DFT results

Formula & Space group & Case & Functional & Remark & Substitution energy [eV] \\
\hline
mercury selenide & P4_2/mnm, tetragonal & substitutional silver on the mercury site, 1 of 16 replaced & r2SCAN+D3(BJ)-ATM & - & 0.86 \\
C15 TiCo2 & Fd-3m, cubic & substitutional aluminum on the cobalt site, 1 of 16 replaced & r2SCAN meta-GGA & - & -0.85 \\
Ba2P & Cmce & Se substituting for P, 1 in 8 & GGA-PBEsol & - & -1.40 \\
CaLa3Ti4O12 & Pm & S substituting for O (site 7 of 8), 1 in 24 & r2SCAN+D3(BJ)-ATM & - & 4.54 \\
Hf2Pt2Se3Te5 & P1 & Fe substituting for Pt (site 2 of 2), 1 in 4 & r2SCAN+rVV10 & - & 1.12 \\
Fe3C-type Pt3Si & - & substitutional zinc on the platinum site (site 2 of 2), 1 of 24 replaced & MACE-MPA-0 (machine-learned potential) & - & 0.13 \\
magnesium metasilicate perovskite & - & substitutional indium on the magnesium site, 1 of 8 replaced & PET-OMat-S (machine-learned potential) & - & 5.01 \\
MgCd3Zn2O6 & R3 & Ca substituting for Mg, 1 in 4 & GGA-PBEsol & - & -0.75 \\
PdSbF6 & Fm-3m & Pb substituting for Sb, 1 in 4 & MS-B86bl & doubtful: it includes the strain energy of another functional's geometry & -0.53 \\
SrNi4O8 & R-3m, rhombohedral & substitutional rhenium on the nickel site (site 1 of 2), 1 of 8 replaced & GGA-PBEsol & doubtful & -1.64 \\
CoNiCu3Al5 & P4mm, tetragonal & substitutional zinc on the aluminum site (site 5 of 5), 1 of 20 replaced & PET-OMat-S (machine-learned potential) & - & 0.37 \\
aluminum & P4_132, cubic & substitutional germanium (site 1 of 2), 1 of 40 replaced & r2SCAN-L & doubtful: it includes the strain energy of another functional's geometry & 0.59 \\
In4Al2N5P & P3m1, trigonal & substitutional carbon on the nitrogen site (site 5 of 5), 1 of 15 replaced & GGA-PBEsol & - & 2.60 \\
Ni6CuIn5 & P-6m2, hexagonal & substitutional palladium on the nickel site, 1 of 18 replaced & HSE06 hybrid DFT & - & -0.71 \\
TiPt2SSe5 & P3m1 & Sb substituting for S, 1 in 4 & PET-OMAD-S (machine-learned potential) & doubtful: it includes the strain energy of another functional's geometry & 0.12 \\
Au3In4Sb2 & P3m1, trigonal & substitutional zinc on the gold site (next to 7 In and 1 Sb), 1 of 12 replaced & DFT-LDA & doubtful: it includes the strain energy of another functional's geometry & 0.83 \\